First-principles data

SG4 run on HfTa2NbC4 (Pmmm) finished: formation enthalpy = -0.8 eV atom⁻¹
PBEsol+D3(BJ) run on CsRbLi4F6 (Cmmm) finished: electron effective mass m* = 0.55 m₀
PBEsol run on ScGaAlN3 (Imm2) finished: ε_s = 53
TM run on PtMn (P4/mmm), +0.75% isotropic strain within the (110) plane finished: near-Fermi-level density of states (DOS, window half-width ≈ 0.4 eV) = 0.469 states/eV per atom, largest on-site spin moment = 3.769 μ_B [experimental value: unstrained PtMn (P4/mmm): ordered moment = 4.3 μB (for Mn, atomically ordered)]
PBEsol run on PbGaAlTe4 (P4/nbm) finished: Voigt–Reuss–Hill shear modulus = 17.47 GPa, isotropic Young's modulus in the Voigt–Reuss–Hill (VRH) scheme = 44.31 GPa, C11 = 44.94 GPa, C12 = 25.89 GPa, C13 = 18.35 GPa
HISS run on Ti2TaNbC4 (P4mm) finished: volume per atom = 10 Å^3/atom
SCAN+rVV10 run on CdBe4S2Se3 (Imm2) finished: volume per atom = 18 Å^3/atom
HSE06+D3(BJ) run on Hf4SnS6Se4 (P3m1) finished: electron effective mass m* = 0.51 m₀